Computed values

[DFT-PBEsol] WSi2 (I4/mmm), randomly placed interstitial H atoms, 3.2 per 100 lattice sites: rms displacement u_rms of atoms from their lattice sites = 0.04 Å, largest principal strain against the perfect crystal at equal volume (in any cell, uncertain by up to 2 points) = 0.2 %, mean coordination number (CN) of an interstitial with Si atoms = 2, mean coordination number (CN) of an interstitial with W atoms = 2
[DFT-PBEsol] orthorhombic TiSi₂ (Fddd, orthorhombic), random vacancies on the Si sublattice, c = 6.2/100 per lattice site, or 9% relative to Si sites only: rms displacement u_rms of atoms from their lattice sites = 0.16 Å, largest principal strain against the perfect crystal at equal volume (in any cell, uncertain by up to 2 points) = 1.0 %
[DFT-PBEsol] cubic HfN (Fm3̄m, cubic), randomly distributed Cl_N substitutional defects, c = 2.9/100 per lattice site, or 6% relative to N sites only: rms displacement u_rms of atoms from their lattice sites = 0.10 Å, largest principal strain against the perfect crystal at equal volume (in any cell, uncertain by up to 2 points) = 0.3 %
[DFT-PBEsol] orthorhombic AlHf (Cmcm, orthorhombic), chemical (antisite) disorder, degree of long-range order η = 0.00, 1 for perfect order, 0 for a random alloy (remark: the lattice partly rebuilt itself on relaxing; a cell changed shape, which a film might not allow): rms displacement u_rms of atoms from their lattice sites = 0.71 Å, largest principal strain against the perfect crystal at equal volume (in any cell, uncertain by up to 2 points) = 12.0 %
[DFT-PBEsol] cubic Ir (Fm3̄m, cubic), N atoms randomly occupying interstitial sites, concentration of 2.9 per 100 host sites: rms displacement u_rms of atoms from their lattice sites = 0.09 Å, largest principal strain against the perfect crystal at equal volume (in any cell, uncertain by up to 2 points) = 0.2 %, mean coordination number (CN) of an interstitial with Ir atoms = 4
[DFT-PBEsol] Ta (Im-3m), randomly placed interstitial H atoms, 6.0 per 100 lattice sites: rms displacement u_rms of atoms from their lattice sites = 0.04 Å, largest principal strain against the perfect crystal at equal volume (in any cell, uncertain by up to 2 points) = 0.3 %, mean coordination number (CN) of an interstitial with Ta atoms = 4
[DFT-PBEsol] RhAl (Pm-3m), random substitution of rhodium by chlorine, 6.1 defects per 100 lattice sites, i.e. 12% of the Rh sublattice (remark: many defects may have changed form on relaxing): rms displacement u_rms of atoms from their lattice sites = 0.24 Å, largest principal strain against the perfect crystal at equal volume (in any cell, uncertain by up to 2 points) = 1.4 %
[DFT-PBEsol] orthorhombic IrSi (Pnma, orthorhombic), O atoms randomly occupying interstitial sites, concentration of 12.0 per 100 host sites (remark: part may come from the host's own distortion; a cell changed shape, which a film might not allow): rms displacement u_rms of atoms from their lattice sites = 0.30 Å, largest principal strain against the perfect crystal at equal volume (in any cell, uncertain by up to 2 points) = 3.8 %, mean coordination number (CN) of an interstitial with Si atoms = 1.4, mean coordination number (CN) of an interstitial with Ir atoms = 2.9
[DFT-PBEsol] VSi2 (P6222), randomly placed V vacancies, 12.2 per 100 lattice sites, or 37% of the V sites: rms displacement u_rms of atoms from their lattice sites = 0.18 Å, largest principal strain against the perfect crystal at equal volume (in any cell, uncertain by up to 2 points) = 1.2 %
[DFT-PBEsol] cubic ScAl₃ (Pm3̄m, cubic), random vacancies on the Sc sublattice, c = 2.9/100 per lattice site, or 12% relative to Sc sites only: rms displacement u_rms of atoms from their lattice sites = 0.05 Å, largest principal strain against the perfect crystal at equal volume (in any cell, uncertain by up to 2 points) = 0.2 %
[DFT-PBEsol] tetragonal Al₂Cu (I4/mcm, tetragonal), C atoms randomly occupying interstitial sites, concentration of 11.9 per 100 host sites: rms displacement u_rms of atoms from their lattice sites = 0.28 Å, largest principal strain against the perfect crystal at equal volume (in any cell, uncertain by up to 2 points) = 2.4 %, mean coordination number (CN) of an interstitial with Al atoms = 4.9, mean coordination number (CN) of an interstitial with Cu atoms = 0.4
[DFT-PBEsol] tetragonal ZrAl₃ (I4/mmm, tetragonal), random vacancies on the Al sublattice, D0₂₃-type, 5.8 in every 100 lattice sites, corresponding to 8% of the aluminum sites: rms displacement u_rms of atoms from their lattice sites = 0.06 Å, largest principal strain against the perfect crystal at equal volume (in any cell, uncertain by up to 2 points) = 0.9 %
[DFT-PBEsol] Cu (Fm-3m), randomly placed interstitial O atoms, 5.8 per 100 lattice sites: rms displacement u_rms of atoms from their lattice sites = 0.12 Å, largest principal strain against the perfect crystal at equal volume (in any cell, uncertain by up to 2 points) = 0.6 %, mean coordination number (CN) of an interstitial with Cu atoms = 6
[DFT-PBEsol] orthorhombic NiSi (Pnma, orthorhombic), randomly distributed B_Si substitutional defects, c = 3.1/100 per lattice site, or 6% relative to Si sites only: rms displacement u_rms of atoms from their lattice sites = 0.09 Å, largest principal strain against the perfect crystal at equal volume (in any cell, uncertain by up to 2 points) = 2.1 %
[DFT-PBEsol] TaN (Fm-3m), randomly placed N vacancies, 2.9 per 100 lattice sites, or 6% of the N sites (remark: the perfect host distorts too; part may come from the host's own distortion): rms displacement u_rms of atoms from their lattice sites = 0.14 Å, largest principal strain against the perfect crystal at equal volume (in any cell, uncertain by up to 2 points) = 2.0 %
[DFT-PBEsol] MoSi2 (I4/mmm), randomly placed B atoms on Si sites, 3.2 per 100 lattice sites, or 5% of the Si sites: rms displacement u_rms of atoms from their lattice sites = 0.04 Å, largest principal strain against the perfect crystal at equal volume (in any cell, uncertain by up to 2 points) = 0.4 %
[DFT-PBEsol] tetragonal Pt₂Si (I4/mmm, tetragonal), chemical (antisite) disorder, degree of long-range order η = 0.75, 1 for perfect order, 0 for a random alloy (remark: even the perfect host changes shape in PBEsol, so it may not keep this structure; the lattice partly rebuilt itself on relaxing; a cell changed shape, which a film might not allow): rms displacement u_rms of atoms from their lattice sites = 0.65 Å, largest principal strain against the perfect crystal at equal volume (in any cell, uncertain by up to 2 points) = 8.0 %
[DFT-PBEsol] cubic TiN (Fm3̄m, cubic), randomly distributed Si_Ti substitutional defects, c = 12.0/100 per lattice site, or 24% relative to Ti sites only: rms displacement u_rms of atoms from their lattice sites = 0.15 Å, largest principal strain against the perfect crystal at equal volume (in any cell, uncertain by up to 2 points) = 0.4 %
[DFT-PBEsol] monoclinic AlCu (C2/m, monoclinic), random vacancies on the Al sublattice, c = 3.0/100 per lattice site, or 6% relative to Al sites only: rms displacement u_rms of atoms from their lattice sites = 0.07 Å, largest principal strain against the perfect crystal at equal volume (in any cell, uncertain by up to 2 points) = 1.1 %
[DFT-PBEsol] hexagonal NbSi₂ (P6₂22, hexagonal), randomly distributed Si_Nb substitutional defects, c = 12.2/100 per lattice site, or 37% relative to Nb sites only (remark: the lattice partly rebuilt itself on relaxing): rms displacement u_rms of atoms from their lattice sites = 0.51 Å, largest principal strain against the perfect crystal at equal volume (in any cell, uncertain by up to 2 points) = 1.1 %
[DFT-PBEsol] tetragonal Al₃Os₂ (I4/mmm, tetragonal), chemical (antisite) disorder, long-range order parameter 0.00, where 1 is ordered and 0 random, begun with parallel moments (remark: the lattice partly rebuilt itself on relaxing; a cell changed shape, which a film might not allow): rms displacement u_rms of atoms from their lattice sites = 0.49 Å, largest principal strain against the perfect crystal at equal volume (in any cell, uncertain by up to 2 points) = 8.3 %
[DFT-PBEsol] orthorhombic HfSi₂ (Cmcm, orthorhombic), random vacancies on the Hf sublattice, c = 5.9/100 per lattice site, or 18% relative to Hf sites only: rms displacement u_rms of atoms from their lattice sites = 0.16 Å, largest principal strain against the perfect crystal at equal volume (in any cell, uncertain by up to 2 points) = 1.4 %
[DFT-PBEsol] Ti3Al (P63/mmc), antisite disorder, long-range order parameter 0.00, where 1 is ordered and 0 random: rms displacement u_rms of atoms from their lattice sites = 0.09 Å, largest principal strain against the perfect crystal at equal volume (in any cell, uncertain by up to 2 points) = 1.1 %
[DFT-PBEsol] Al3Hf (I4/mmm), randomly placed Hf atoms on Al sites, D022 structure, 6.2 per 100 lattice sites, or 8% of the Al sites: rms displacement u_rms of atoms from their lattice sites = 0.07 Å, largest principal strain against the perfect crystal at equal volume (in any cell, uncertain by up to 2 points) = 1.3 %